Simulation summary

We ran PBEsol on a (101)-oriented surface of Ga2Ir3Fe in P4/mmm (8.5 Å film) and found that its mean distance to the nearest neighbour is 2.520 Å, its distance between the film's outermost nuclei is 7.425 Å and its shortest distance between two atoms is 2.463 Å.
When a (10-10)-oriented surface of Zn2Rh3Zr in P-3m1 (3.8 Å film) is calculated with r2SCAN, the mean distance to the nearest neighbour is 2.490 Å, the distance between the film's outermost nuclei is 2.859 Å and the shortest distance between two atoms is 2.398 Å.
When the (110) surface of Ti2TaRh3 in P4/mmm (6.2 Å film) is calculated with r2SCAN, the mean distance to the nearest neighbour is 2.618 Å, the distance between the film's outermost nuclei is 4.561 Å and the shortest distance between two atoms is 2.542 Å.
We ran HSE06 on the (11-20) surface of MgPb2Sn2S5 in R3m (4.0 Å film) and found that its mean distance to the nearest neighbour is 2.579 Å, its distance between the film's outermost nuclei is 2.287 Å and its shortest distance between two atoms is 2.484 Å.
When a (101)-oriented surface of Sn4PtIr in P4/mmm (7.4 Å film) is calculated with r2SCAN, the mean distance to the nearest neighbour is 2.734 Å, the distance between the film's outermost nuclei is 5.502 Å and the shortest distance between two atoms is 2.702 Å.
When the (010) surface of Cd4S3Te in Cm (6.4 Å film) is calculated with HSE06, the mean distance to the nearest neighbour is 2.526 Å, the distance between the film's outermost nuclei is 5.059 Å and the shortest distance between two atoms is 2.448 Å.
When the (110) surface of BaZnP in C2/m (11.7 Å film) is calculated with r2SCAN, the mean distance to the nearest neighbour is 2.669 Å, the distance between the film's outermost nuclei is 10.60 Å and the shortest distance between two atoms is 2.356 Å.
When a (110)-oriented surface of Ga4Co5Ge in P4/mmm (8.0 Å film) is calculated with PBEsol, the mean distance to the nearest neighbour is 2.400 Å, the distance between the film's outermost nuclei is 6.507 Å and the shortest distance between two atoms is 2.310 Å.